Simulation summary

GGA-PBEsol gives Cu₃PtSr₂ (No. 166) a lowest zone-center optical phonon frequency (negative if imaginary) of 81.15 cm⁻¹, an e-ph resistivity at 300 K (I ∥ ab) of 46.93 μΩ cm, a c-axis electron-phonon resistivity at 300 K of 33.89 μΩ cm, an electron-phonon mass enhancement parameter λ of 0.376 and a mean free path le of conduction electrons at 300 K of 5.425 nm.